An In atom (with a share of the trapped electrons; neighbours O at 2.08, 2.13, 2.20 and 2.24 Å; nearest metal Zn at 2.85 Å; 2.09 Å from the defect) at an O vacancy (charge 0; the missing O was bonded to 3 In; nearest metals In at 2.0 Å, In at 2.1 Å, In at 2.3 Å, In at 2.9 Å and Zn at 3.2 Å) in amorphous In-Ga-Zn oxide (In:Ga:Zn = 10:1:1) was studied in HSE06 on r2SCAN geometries (remark: such values missed their lab check, which had only other elements; a learned potential made the glass; it may ionize in a larger cell), where its quadrupole coupling C_Q of ¹¹⁵In equals -100 MHz and its field-gradient asymmetry η equals 0.46.

Within LDA, Sc-doped polar orthorhombic HfO2 (Pca2₁) with Sc on 12.5% of cation sites and charge-compensating vacancies on 3.12% of O sites ((001) film, -2% epitaxial strain, one Hf28Sc4O62 SQS supercell) (remark: not checked against measurements) is found to have a mean static permittivity (at fixed strain) of 20.4, a static permittivity normal to the film (at fixed strain) of 22.6, a mean optical permittivity of 5.11, a static permittivity along the long axis a (at fixed strain) of 18.1, a static permittivity along b (at fixed strain) of 20.5 and a static permittivity along the polar axis c (at fixed strain) of 22.6.